First-principles data

r2SCAN gives the (211) surface of TiSi31 (space group I-43m) a surface energy γ of 1.4 J/m².